derived from diffusion Monte Carlo on cohesion (with LDA's fixed nodes) and from the RPA on formation and cohesion (on r²SCAN's orbitals) run on NaI3O8 (P-4) finished: RPA underbinding in the cohesive energy = 0.11 eV atom⁻¹